First-principles data

YAgSb2 (P4/nmm), r2SCAN structure by r²SCAN + Boltzmann transport with a constant mean free path (remark: not checked against measurements) → transverse orbital magnetoresistance ratio averaged over three axes for field times mean free path of 100 T nm 3.8 %, transverse orbital magnetoresistance ratio averaged over three axes for field times mean free path of 1000 T nm 100 %, longitudinal orbital MR (three-axis average, field × mean free path = 100 T nm) 2.4 %, longitudinal orbital MR (three-axis average, field × mean free path = 1000 T nm) 33 %
InGaZnO4 (P2/m, #10), Zn on the In site (ZnIn), Ga and Zn ordered in rows, charge +1, spin 1, on the In site with 6 O at a mean 2.19 Å, about Cs symmetry, nucleus: In with 6 O at 2.15 to 2.24 Å, 2.24 Å from the atom with the most spin, mean of 2 alike by PBEsol on HSE06 geometries → ¹¹⁵In nuclear quadrupole coupling constant 143 MHz, integrated spin magnetization in the atom's Voronoi volume -0.002 electrons